{"compound": "IrAsSe", "space_group": "P2_13, No. 198", "method": "r2SCAN", "heat of formation [eV atom⁻¹]": -0.62}
{"compound": "ReWS4", "space_group": "Pmmn, No. 59", "system": "nanosheet, 1 ML", "method": "PET-OMat-S (machine-learned potential)", "remark": "doubtful: it includes the strain energy of another functional's geometry", "heat of formation [eV atom⁻¹]": -0.59}
{"compound": "PtPd2NiY4As4", "space_group": "Pm, No. 6", "method": "r2SCAN", "heat of formation [eV atom⁻¹]": -1.29}
{"compound": "VNbS4", "space_group": "C2/m, No. 12", "method": "r²SCAN+D3(BJ)", "heat of formation [eV atom⁻¹]": -1.20}
{"compound": "ZnHg2S3", "space_group": "Cmc2_1, No. 36", "method": "SevenNet-l3i5 (machine-learned potential)", "heat of formation [eV atom⁻¹]": -0.35}
{"compound": "Ta4V4Ga3Ge", "space_group": "P2/m", "method": "BEEF-vdW", "remark": "doubtful: it includes the strain energy of another functional's geometry", "heat of formation [eV atom⁻¹]": -0.21}
{"compound": "1T-PdSe2", "space_group": "P-3m1", "method": "rVV10", "heat of formation [eV atom⁻¹]": -0.26}
{"compound": "TaHfS3Se", "space_group": "Pm, No. 6", "method": "PET-OMat-S (machine-learned potential)", "remark": "doubtful: it includes the strain energy of another functional's geometry", "heat of formation [eV atom⁻¹]": -1.23}
{"compound": "Hg4Mg4RbCsAs6", "space_group": "Fmmm, No. 69", "method": "SG4", "heat of formation [eV atom⁻¹]": -0.33}
{"compound": "V2TaGe2", "space_group": "P4/mbm, No. 127", "method": "MS0", "remark": "doubtful: it includes the strain energy of another functional's geometry", "heat of formation [eV atom⁻¹]": -0.33}
{"compound": "InPd2Ti", "space_group": "P6_3/mmc, No. 194", "method": "r2SCAN", "heat of formation [eV atom⁻¹]": -0.56}
{"compound": "NbScP", "space_group": "Pnma, No. 62", "method": "PET-OMat-S (machine-learned potential)", "heat of formation [eV atom⁻¹]": -1.04}
{"compound": "Bi2CaO4", "space_group": "C2/m, No. 12", "method": "HSE06", "heat of formation [eV atom⁻¹]": -1.67}
{"compound": "ScBaSi", "space_group": "P4/nmm, No. 129", "method": "r²SCAN-L", "remark": "doubtful: it includes the strain energy of another functional's geometry", "heat of formation [eV atom⁻¹]": -0.52}
{"compound": "avogadrite (potassium tetrafluoroborate)", "space_group": "Pnma, No. 62", "measured": "formation enthalpy = -1887 kJ/mol, or -3.26 eV/atom (single crystal, 298 K, reaction calorimetry)", "method": "PET-MAD-S 1.6 (machine-learned potential)", "heat of formation [eV atom⁻¹]": -3.28}
{"compound": "Zn2Ni6Pt", "space_group": "C2/m, No. 12", "method": "HSE06", "remark": "doubtful: it includes the strain energy of another functional's geometry", "heat of formation [eV atom⁻¹]": -0.19}